Calculated properties

trigonal Al3Fe2 [P-3m1] was studied in DFT-r2SCAN, where its density of states within about 0.4 eV of the Fermi level equals 0.455 states/eV per atom and its largest spin moment on one atom equals 2.324 μB.
Within N12, rhombohedral Sn6Cu3NiCo2 [R-3] (external pressure of 8 GPa) is found to have a density of states within about 0.4 eV of the Fermi level of 0.505 states/eV per atom.
Within DFT-HSE06, tetragonal Sn2Rh [I4/mcm] is found to have a density of states within about 0.4 eV of the Fermi level of 0.303 states/eV per atom.
monoclinic Nb3HfS8 [C2/m] was studied in r²SCAN+D3(BJ), where its density of states within about 0.4 eV of the Fermi level equals 0.491 states/eV per atom.
tetragonal Cu4Ca4SbAs3 [I4mm] (external pressure of 10 GPa) was studied in r²SCAN+D4, where its density of states within about 0.4 eV of the Fermi level equals 0.098 states/eV per atom.
tetragonal AgY3 [P4/mmm] was studied in DFT-r2SCAN, where its density of states within about 0.4 eV of the Fermi level equals 1.350 states/eV per atom and its highest zone-centre vibration of the computed cell equals 150.6 cm⁻¹.
Within DFT (LDA), orthorhombic Co2LaSbAs [Fmm2] is found to have a density of states within about 0.4 eV of the Fermi level of 0.813 states/eV per atom, a spin polarisation near the Fermi level of -26.60 % and a largest spin moment on one atom of 0.780 μB.
tetragonal Sn2InAu2Sb [P-4m2] was studied in DFT-PBEsol, where its density of states within about 0.4 eV of the Fermi level equals 0.424 states/eV per atom.
monoclinic Ir3Fe [P2/m] was studied in r²SCAN+rVV10, where its density of states within about 0.4 eV of the Fermi level equals 0.808 states/eV per atom and its largest spin moment on one atom equals 3.256 μB.
Within DFT-HSE06, Ta8ZrNb3 [C2/m] is found to have a density of states within about 0.4 eV of the Fermi level of 1.138 states/eV per atom and an energy of mixing from Ta2Nb and Ta2Zr in the I4/mmm structure of 23.18 meV/atom.
Within DFT-PBEsol, monoclinic InGeBi [Cm] is found to have a density of states within about 0.4 eV of the Fermi level of 0.516 states/eV per atom and a highest zone-centre vibration of the computed cell of 107.5 cm⁻¹.
HfVGa [P4/nmm] was studied in WC, where its density of states within about 0.4 eV of the Fermi level equals 0.854 states/eV per atom.
orthorhombic Ca6Pd2SbAu3 [Immm] was studied in DFT-HSE06, where its density of states within about 0.4 eV of the Fermi level equals 0.352 states/eV per atom, its shear modulus (Hill average) equals 20.41 GPa, its Young's modulus (Hill average) equals 53.60 GPa, its highest zone-centre vibration of the computed cell equals 209.8 cm⁻¹, its energy of mixing from Ca2PdAu and Ca2SbAu in the Fm-3m structure equals 22.58 meV/atom and its Poisson's ratio (Hill average) equals 0.313.
Within HISS, AgSn [P2/m] is found to have a density of states within about 0.4 eV of the Fermi level of 0.292 states/eV per atom.
monoclinic AuNb2Ta2 [C2/m] was studied in DFT-r2SCAN, where its density of states within about 0.4 eV of the Fermi level equals 0.866 states/eV per atom, its highest zone-centre vibration of the computed cell equals 222.1 cm⁻¹ and its energy of mixing from Ta4Au and Nb4Au in the I4/m structure equals -0.595 meV/atom.
Within DFT-HSE06, orthorhombic ZnPd2Nb [Fmmm] (constrained to the VPd2Zn lattice) is found to have a density of states within about 0.4 eV of the Fermi level of 0.703 states/eV per atom.